Calculations on a Zn atom (bonded to 5 O; to 4 O without the defect; 2.49 Å from the defect) at interstitial H (charge +1; as a hydroxyl; nearest metals Ga at 2.2 Å, Zn at 2.4 Å, Zn at 2.5 Å, Zn at 2.6 Å and Ga at 2.7 Å) in amorphous Ga-Zn mixed oxide with a molar Ga-to-Zn ratio of 1:1 with DFT-r2SCAN (remark: such values missed their lab check; a learned potential made the glass) yield a quadrupole coupling C_Q of ⁶⁷Zn of -22.2 MHz and a field-gradient asymmetry η of 0.57.

With DFT-HSE06, we obtain for substitutional cadmium (CdSi) in elemental silicon (charge 0, spin 1, about C3v symmetry, nucleus: Cd with 4 Si at 2.47 to 2.58 Å, part of the defect, 2.57 Å from the atom with the most spin) (remark: the ground state is unsure; the isotropic part lacks core polarization) a principal ¹¹¹Cd hyperfine value (smallest in size) of 127 MHz, a principal ¹¹¹Cd hyperfine value (middle in size) of 127 MHz and a principal ¹¹¹Cd hyperfine value (largest in size) of 237 MHz.

With B3LYP-D4/C-PCM, we obtain for the fifth intermediate in the aqueous cleavage of the Ge-O bond of Ge(OH)2F-OGe(OH)3 (a cluster model of GeO2) by HF (3 further explicit waters, etchant at 1 mol/L, associative path; at this point: adduct) a Ge-O distance (bond to the leaving group) of 2.059 Å.

With r²SCAN+rVV10, we obtain for the reaction O-H* + SiH4 → O-SiH3* + H2 (first ligand exchange) on hydroxyl-terminated α-Al2O3(0001), 15.3 bridging OH per nm² (surface supercell of 1.37 nm²) a H-H distance at the transition state (a bond that the reaction forms) of 0.90 Å, a Si-O distance at the transition state (a bond that the reaction forms) of 1.73 Å, a O-H distance at the transition state (a bond that the reaction breaks) of 1.37 Å, a Si-H distance at the transition state (a bond that the reaction breaks) of 1.97 Å and a lower bound on the transition state's imaginary frequency of 645 cm-1.

Calculations on N on O's site in a stack of monoclinic HfO2(010) between W(110) electrodes (1.5 Å from the electrode's outer plane at interface 1, at a site bonded to 1 Hf + 2 W, 9.4×10¹³ per cm²) with DFT-HSE06 (remark: one site in one model; the defect moves or rebonds away from this site; includes a wider rearrangement of the stack; not checked against measurements) yield a formation energy at the electrode's Fermi level (against N2 molecules and O2 molecules) of 1.86 eV.

Calculations on HfO2:(La,F) in the polar Pca2₁ phase, 6.25% cation-site La and 3.12% anion-site F (zero stress, single Hf30La2O62F2 SQS cell, homogeneous polarization switching with polar and spacer layers interchanged) with DFT-r2SCAN (remark: the same calculation in r2SCAN+rVV10 missed its lab check; real films switch at far lower fields) yield an intrinsic coercive field from the path's steepest slope (forward) of 16.2 MV/cm and an intrinsic coercive field from the path's steepest slope (backward) of 8.8 MV/cm.

With PBEsol ΔSCF on r²SCAN+rVV10 geometries, we obtain for a surface Si atom (bonded to 3 N, and to I of the adsorbate; 1.5 Å below the adsorbate-free surface's top heavy atom) beside reacted HfI4 (split into HfI3 (on N) and I (on Si)) on amorphous Si3N4 slab terminated by NH2 (4.3 nm⁻²) and NH (4.3 nm⁻²) (adsorbed at a surface density of 0.86 × 10¹⁴ per cm²) (remark: its lab check passed, but had no case like this; one small patch, and a learned potential made the glass; the surface is metastable, as it has a lower form; other products may be lower) a core-level Si 2p3/2 binding energy (from the vacuum level of the adsorbate-free surface, calibrated to one measured line) of 105.63 eV and a core-level Si 2p3/2 binding-energy shift (relative to the substrate's own line) of 0.52 eV.

Calculations on the +2 charge state of the peroxide created when holes self-trap in amorphous 5:1:6 In-Ga-Zn oxide (on atoms up to a few Å from a valence-band-edge O atom initially bound to Zn (1.87 Å), Zn (1.87 Å) and Zn (1.93 Å)) with HISS (remark: a learned potential made the glass; not checked against measurements, and a related check on crystals missed; one site in one model) yield a transition level below conduction band (+2/0) of 1.83 eV and a transition level above valence band (+2/0) of 1.12 eV.

With r²SCAN+rVV10, we obtain for dicarbonyl(methylcyclopentadienyl)(nitrosyl)molybdenum adsorbed on a full inhibitor layer of acetic acid (bound by AcOH → C2H3O* + O* + ½ H2; 3.9 per nm²) on clean (110) facet of Mo (supercell area of 1.54 nm²) a shortest distance from the molecule's H to an inhibitor's O of 2.39 Å, a height of the precursor's Mo above the undisturbed layer's top heavy atom of 1.9 Å and a net Bader charge of the adsorbed molecule of -0.01 e.

With r²SCAN+rVV10, we obtain for Al-doped tetragonal (P42/nmc) ZrO2 with Al on 6.25% of cation sites and compensating vacancies on 1.56% of O sites (Zr30Al2O63 SQS supercell, one configuration, matched to the polar phase's (001) plane at -2% biaxial strain, own lowest-energy orientation) a volume per cation site of 32.52 Å³ and a mean in-plane stress (positive if tensile) of -7.5 GPa.

Calculations on the transition state of the gas-phase reaction Si(CH3)3(NHSi(CH3)3) + cyclo[OSiH2OSiH2OSiH2OSiH2] → Si(CH3)3(NHSiH2OSiH2OSiH2OSiH2OSi(CH3)3) (singlet path; second reactant: a molecular model of a siloxane ring of four Si; surface modeled: silica) with ωB97X-D3(BJ) yield a Si-N distance (breaking bond) of 2.04 Å, a Si-N Mayer bond order (breaking bond) of 0.60, a Si-O distance (breaking bond) of 2.11 Å, a Si-O Mayer bond order (breaking bond) of 0.40, a Si-O distance (forming bond) of 1.86 Å and a Si-O Mayer bond order (forming bond) of 0.61.

With HSE06-D3(BJ)//r²SCAN+rVV10, we obtain for the reaction H(g) + NH2* → NH* + H2(g) (abstraction by a radical) at a surface Si atom on otherwise H-terminated 4H-SiC(0001) (neighbouring Si atom carrying H, lateral cell area 0.98 nm²) (remark: not checked against measurements) a reaction energy (from the separated reactants to the separated products) of 0.49 eV.

With r²SCAN with semicore states, we obtain for an O atom (bonded to 2 In, 1 Ga and 1 Zn at 1.90 to 2.40 Å) in amorphous oxide with a metal composition of In:Ga:Zn = 2:1:2 (no defects, quench #3) (remark: such values missed their lab check; a learned potential made the glass) a quadrupole coupling C_Q of ¹⁷O of 1.09 MHz.

With RPBE//rev-vdW-DF2, we obtain for the reaction Ta(CH3C(CH2)(CH3)N)(N(CH3)2)3* → Ta(N(CH3)2)3* + CH3C(CH2)(CH3)N* on Al-terminated Al3Ta(110) (remark: this method puts whole depositions too far uphill) a reaction energy (each species adsorbed separately) of 0.43 eV.

Calculations on an O atom (bonded to 1 In and 2 Ga; 3.00 Å from the defect) at interstitial H (charge -1; as a hydroxyl; nearest metals Ga at 2.5 Å, Zn at 2.7 Å, In at 3.0 Å, In at 3.2 Å and Zn at 3.6 Å) in glassy InGaZnO4 with DFT-r2SCAN (remark: such values missed their lab check; a learned potential made the glass; metals trap two of the electrons, and in HSE06 such forms are almost never as stable as charge +1; includes a lasting rearrangement of the glass) yield a quadrupole coupling C_Q of ¹⁷O of 5.52 MHz and a field-gradient asymmetry η of 0.33.

Calculations on O_Ti in γ-TiAl(110) (Al termination, site depth 4.2 Å) (planes indexed using the cell with four atoms, the oxygen atom shifts off its site when relaxed) with r²SCAN+rVV10 on rescaled rev-vdW-DF2 geometries (remark: the same calculation in rev-vdW-DF2 missed its lab check on pure metals; the slab may have a lower magnetic state) yield a substitution energy (O taken from gaseous H2O minus H2, Ti returned to solid Ti) of 0.20 eV.

With DFT (LDA), we obtain for perovskite SrTiO3:Al,Nb (1 Al_Ti + 1 Nb_Ti per 4 f.u.) (lowest arrangement found, stress-free, space group P4/m, pseudocubic axes a ≤ b ≤ c, single domain at 0 K and fixed strain) (remark: the same calculation in r2SCAN+rVV10 missed its lab check; omits the quantum motion that keeps real SrTiO3 non-polar) a permittivity between fields of ±1 MV/cm (along c) of 78.9, a polarization induced by 1 MV/cm (along c) of 6.90 μC/cm² and an energy density stored at 1 MV/cm (along c) of 3.16 J/cm³.

Calculations on an ordered monolayer of the thiol C11H24OS (R-SH → RS* + ½ H2, R = 11-hydroxyundecyl) on clean Cu(111) single-crystal surface (2-molecule cell, 5.21 molecules/nm²) with optB88-vdW on rev-vdW-DF2 geometries (remark: not checked against measurements; without the metal adatoms that real thiolates bind) yield a reaction energy per molecule (from the uncoated surface and the gas, negative if favourable) of -2.48 eV.

Calculations on an isolated neutral H–N atom pair (head-on impact, CM-frame energies, lowest electronic state obtained) with scalar-relativistic ωB97M-V (remark: not checked against measurements) yield a distance of closest approach (at 1 eV) of 0.705 Å, a distance of closest approach (at 3 eV) of 0.663 Å, a distance of closest approach (at 10 eV) of 0.572 Å, a distance of closest approach (at 30 eV) of 0.4484 Å, a distance of closest approach (at 100 eV) of 0.2928 Å and a distance of closest approach (at 300 eV) of 0.1625 Å.

Calculations on N on Se's site in free-standing monolayer 1T-HfSe2 with dielectric-dependent range-separated hybrid r²SCAN yield a most stable charge with Fermi level in mid gap of -1 e, a highest stable charge of 0.00 e and a lowest stable charge of -1 e.

With HSE06 on r²SCAN geometries, we obtain for a Zn atom (bonded to 4 O at 1.88 to 2.03 Å) in amorphous In-Zn mixed oxide with a molar In-to-Zn ratio of 2:1 (no defects, quench #1) (remark: such values missed their lab check; a learned potential made the glass) a quadrupole coupling C_Q of ⁶⁷Zn of 31.2 MHz.

With rev-vdW-DF2, we obtain for CCCCC* → CCC* + C2* on Ru(0001) (remark: not checked against measurements) a reaction energy (each species adsorbed separately) of -0.16 eV.

Calculations on gaseous ZrCl3(NH2) (name: amidotrichlorozirconium) with ωB97X-D3(BJ) yield a Zr-Cl distance (center to ligand) of 2.333 Å, a Zr-N distance of 1.992 Å, a smallest Cl-Zr-Cl angle of 109 degrees, a largest Cl-Zr-Cl angle of 114 degrees, a smallest Cl-Zr-N angle of 107 degrees and a largest Cl-Zr-N angle of 109 degrees.

With DFT-PBEsol, we obtain for the (31-40) 180° domain wall in wurtzite ZnO (stepped IDB* (a kink each 3½ cells), propagating through movement of those kinks, under +4% c-plane biaxial strain) (remark: not checked against measurements) a wall energy of 131.1 mJ/m², a barrier for the whole wall to move one step of 32.9 mJ/m² and a change in polarization across the wall of 137.0 μC/cm².